According to LDA, Zr at the Ti position in tetragonal TiCuAl4 (P4/nmm) (1 of 4 replaced) has a DOS within ~0.4 eV of E_F of 0.691 states/eV per atom.

At the PBEsol level, N substituting for C in Ge7C (P-43m) (1 in 4) shows a substitution energy E_sub of -0.39 eV.

According to PBEsol, Nb substituting for Hf in Ba3ZrHf2O9 (P4/mmm) (1 in 4) (remark: doubtful: the moment doesn't fit the electron count, so bands are partly filled on this k-mesh) has a M_tot per cell of 0.507 Bohr magnetons and a maximum atom-resolved spin moment of 0.157 Bohr magnetons.

At the PBE+D3(BJ) level, orthorhombic MgZnO2 (Pmmn) (remark: doubtful: it includes the strain energy of another functional's geometry) shows an E_form of -2.08 eV/atom.